With hybrid DFT (HSE06), we obtain for Pb6ZnTe7 in I4/mmm, #139 a ΔE_f of -0.41 eV per atom.